DFT results

* gas-phase dissociative electron attachment e⁻ + SnMe3Et → SnMe2Et + CH3⁻: PBE0-D3(BJ)//ωB97X-D3(BJ) (remark: not checked against measurements) E$_{th}$ (thermochemical, 0 K) 2.96 eV
* the gas-phase dissociative electron attachment e⁻ + TeCl(SMe) → TeCl⁻ + SMe: ωB97M-V//ωB97X-D3(BJ) (remark: not checked against measurements) E$_{th}$ (thermochemical, 0 K) -0.15 eV
* the gas-phase dissociative ionization e⁻ + SnH3(tBu) → SnH3 + tBu⁺ + 2 e⁻: PBE0-D3(BJ)//ωB97X-D3(BJ) (remark: not checked against measurements) E$_{th}$ (thermochemical, 0 K) 9.08 eV
* ionizing electron–SnCl$_4$(NH$_3$) collision producing SnCl$_4$ + NH$_3$⁺ + 2e in the gas phase: ωB97M-V//ωB97X-D3(BJ) (remark: not checked against measurements) E$_{th}$ (thermochemical, 0 K) 10.73 eV
* the gas-phase dissociative electron attachment e⁻ + AgF2 → AgF + F⁻: PBE0-D3(BJ)//ωB97X-D3(BJ) (remark: not checked against measurements) E$_{th}$ (thermochemical, 0 K) -1.17 eV
* gas-phase dissociative ionization e⁻ + OPh → Ph + O⁺ + 2 e⁻, parent molecule: phenoxyl radical: r2SCAN-D4//ωB97X-D3(BJ) (remark: not checked against measurements) E$_{th}$ (thermochemical, 0 K) 19.16 eV
* the gas-phase dissociative ionization e⁻ + Si(O)MeCl → SiOCl + CH3⁺ + 2 e⁻: CCSD(T)//ωB97X-D3(BJ) (remark: not checked against measurements) E$_{th}$ (thermochemical, 0 K) 13.46 eV
* the gas-phase ion-pair formation e⁻ + GeH3(SMe) → GeH3⁺ + SMe⁻ + e⁻: PBE0-D3(BJ)//ωB97X-D3(BJ) (remark: not checked against measurements) E$_{th}$ (thermochemical, 0 K) 9.41 eV
* the gas-phase dissociative ionization e⁻ + SbO(OH) → Sb(OH) + O⁺ + 2 e⁻: r2SCAN-D4//ωB97X-D3(BJ) (remark: not checked against measurements) E$_{th}$ (thermochemical, 0 K) 18.53 eV
* gas-phase dissociative ionization e⁻ + Ge(OH)(OiPr) → Ge(OiPr) + OH⁺ + 2 e⁻: PBE0-D3(BJ)//ωB97X-D3(BJ) (remark: not checked against measurements) E$_{th}$ (thermochemical, 0 K) 17.34 eV
* the gas-phase dissociative electron attachment e⁻ + GeCl2(NMe2) → GeCl2⁻ + NMe2: PBE0-D3(BJ)//ωB97X-D3(BJ) (remark: not checked against measurements) E$_{th}$ (thermochemical, 0 K) -0.23 eV
* reaction Pb(OH)$_3$(g) + e⁻ → Pb(OH)$_2$⁻(g) + OH(g): PBE0-D3(BJ)//ωB97X-D3(BJ) (remark: not checked against measurements) E$_{th}$ (thermochemical, 0 K) 0.20 eV
* ionizing electron–WF$_4$(OH) collision producing WF$_4$ + OH⁺ + 2e in the gas phase: r2SCAN-D4//ωB97X-D3(BJ) (remark: not checked against measurements) E$_{th}$ (thermochemical, 0 K) 17.12 eV
* polar dissociation of an isolated SiFBrI molecule to SiFI⁺ and Br⁻ by electron impact: ωB97M-V//ωB97X-D3(BJ) (remark: not checked against measurements) E$_{th}$ (thermochemical, 0 K) 8.20 eV
* the gas-phase dissociative ionization e⁻ + BH2(CF3) → BH2 + CF3⁺ + 2 e⁻: ωB97M-V//ωB97X-D3(BJ) (remark: not checked against measurements) E$_{th}$ (thermochemical, 0 K) 13.41 eV
* gas-phase ion-pair dissociation e⁻ + CH$_2$SiH$_3$ → SiH$_3$CH⁺ (rearranged) + H⁻ + e⁻, parent molecule: silylmethyl radical: PBE0-D3(BJ)//ωB97X-D3(BJ) (remark: not checked against measurements) E$_{th}$ (thermochemical, 0 K) 10.42 eV